Q: What does HSE06 hybrid DFT give for S on O's site in monoclinic HfO2 (P21/c) (on the O site with 3 Hf neighbours at a mean 2.08 Å, net spin 1 μB at charge +3 and 0 μB at charge +2) (remark: it has rearranged away from the named sites; one charge is never the lowest (negative U); such values missed their lab check)?
A: The emission linewidth at 0 K for electron capture by the +3 charge state is 0.43 eV.

Task: estimate the HSE06 hybrid DFT result for a vacancy of N in beta-Si3N4 (P63/m) (on the N site with 3 Si neighbours at a mean 1.74 Å, net spin 1 μB at charge 0 and 0 μB at charge -1, in a metastable form at charge 0) (remark: such values missed their lab check).
Answer: emission linewidth at 0 K for electron capture by the 0 charge state 0.60 eV and free-to-bound emission linewidth at 0 K (hole capture in charge state -1) 0.60 eV

Task: estimate the r2SCAN meta-GGA result for a hydrogen interstitial defect next to substitutional silver (H_i–Ag_Si) in diamond cubic Si (μ_tot(q = +1) = 1 μB, μ_tot(q = 0) = 2 μB) (remark: the spin is unsure; such values missed their lab check).
Answer: emission linewidth at 0 K for electron capture by the +1 charge state 0.08 eV

Task: estimate the r2SCAN meta-GGA result for a nitrogen–gallium divacancy (V_N–V_Ga) in wurtzite GaN (#186) (μ_tot(q = +2) = 2 μB, μ_tot(q = +1) = 1 μB) (remark: such values missed their lab check).
Answer: emission linewidth at 0 K for electron capture by the +2 charge state 0.31 eV

Q: What does HSE06 hybrid DFT give for a rhenium-for-silicon substitution (Re_Si) in 4H-SiC (quasi-cubic Si site, spin moment 2 μB in charge state +1 and 1 μB in charge state 0) (remark: such values missed their lab check)?
A: The emission linewidth at 0 K for electron capture by the +1 charge state is 0.29 eV and the free-to-bound emission linewidth at 0 K (hole capture in charge state 0) is 0.31 eV.